DFT results

Formula; Space group; System; Method; Shortest interatomic distance from Sn in the bulk crystal (charge state +1) [Å]; net charge on the tin atom from Löwdin population analysis, for the bulk defect with total charge +1 [e]; Hirshfeld moment on the Sn atom in the bulk crystal (q = +1) [μ_B]
CdTe; F-43m; Sn on Cd's site at the Te core of the 30° Shockley partial, Burgers vector 1/6⟨112⟩, line along ⟨110⟩, glide plane (111), lowest core structure found, one defect per 18.5 Å of line; DFT-r2SCAN; 2.94; 0.29; 0.13